Simulation summary

crystal  symmetry  system  functional  remark  result
LiCdBO3  P-1  gap: HSE06, wavelength: 589, thickness: 500  r2SCAN with independent particles and HSE06's gap, at long wavelengths  -  independent-particle refractive index in the long-wavelength limit 1.728; long-wavelength birefringence in the independent-particle approximation 0.074
PtCdBi  F-43m  -  r²SCAN  -  shear modulus 27 GPa; Young modulus 75 GPa
La4Pt3Te  Cmcm  -  r2SCAN+rVV10  -  mass per unit volume 9.69 g/cm^3; energy relative to the most stable decomposition products 54 meV per atom; cohesive energy per atom 6.06 eV per atom; total DOS at the Fermi energy 0.70 per eV per atom
HgBiAs  R3m  -  r2SCAN, for the best-conducting or the mean polarisation  above a zero of ε1 at 0.44 eV that is too damped to count  energy of the lowest-lying plasmon mode for the most conducting or the mean polarization 12.04 eV
Al4As2O9  Pbam  -  HSE06  -  theoretical electronic band gap 5.23 eV
Zn2SnSiN4  Pc  -  r²SCAN  -  heat of formation -0.52 eV per atom
garnet-type La3Lu2Ga3O12  -  (211) slab  r²SCAN  may be polar  surface energy σ 1.56 J m⁻²
AgCuCdGeSe4  I-4  temperature: 300  HSE06  -  highest principal lattice thermal conductivity at 300 K from the Peierls–Boltzmann equation with the HSE06 hybrid functional 1.80 W/mK; direction-averaged LTC in the isotopically pure limit at 300 K (phonon BTE at the HSE06 level) 1.71 W/mK; four-phonon scattering fraction for heat-carrying phonons at 300 K (BTE, HSE06) 21.4 %; phonon mean free path at which the normalized cumulative κL reaches 0.5 (BTE with HSE06, T = 300 K) 74.3 nm; a-axis lattice thermal conductivity at 300 K (BTE, HSE06) 1.80 W/mK; b-axis lattice thermal conductivity at 300 K (HSE06, phonon BTE) 1.80 W/mK